Task: estimate the r2SCAN meta-GGA result for hexagonal CsBeB3N4 [P63/mmc, no. 194].
Answer: calculated electronic band gap 2.37 eV

Task: estimate the r2SCAN meta-GGA result for triclinic InGaS2 [P-1, no. 2].
Answer: ε_inf 7.41

Q: What does DD-RSH-CAM with spin-orbit coupling give for tetragonal BaHgSiTe4 [I-4, no. 82]?
A: The calculated lowest direct band-to-band transition energy minus band gap in DD-RSH-CAM is 0.00 eV.

Q: What does a learned potential, quasi-harmonic to first order, on a structure that the potential relaxed and DFT didn't give for trigonal Ni7Ga9 [P-3m1, no. 164]?
A: The linear thermal expansion coefficient αc at room temperature calculated with a machine learning interatomic potential is 16.1 10⁻⁶/K.